First-principles data

compound & symmetry & system & method & nearest-neighbor distance averaged over all atoms [Å] & average first-shell bond length around the S site [Å] \\
\hline
Ga2Bi2S5 & P-3m1 & on the lattice of Ga2Bi2Se5 & r2SCAN+rVV10 & 2.715 & 2.788 \\